First-principles data

Compound & Symmetry & Method & Magnetic moment [Bohr magnetons per atom] \\
\hline
Cs2InBSe5 & Cc & r²SCAN & 0.00 \\
Fe$_{5}$B$_{3}$ & I4/mcm, tetragonal & r²SCAN & 1.45 \\
Ga$_{2}$InY$_{2}$ & P4/mbm, tetragonal & r²SCAN & 0.00 \\
RaBaBr4 & I41/amd & r2SCAN+rVV10 & 0.00 \\